Computed values

- AlGe<sub>8</sub>As (R3m, #160), shells: As 4p Ge 4p: PBEsol-1/2 on As 4p and Ge 4p excess of the least direct gap over the band gap in PBEsol-1/2 on As 4p and Ge 4p 0.03 eV